First-principles data

## Ir6Mn3CrNb2 (C2/m)
PET-OMat-S (machine-learned potential) results
remark: without LO-TO splitting
ω_max(Γ): 238 cm^-1

## PbBa2Te3 (P-3m1)
PET-OMat-S (machine-learned potential) results
remark: without LO-TO splitting
ω_max(Γ): 117 cm^-1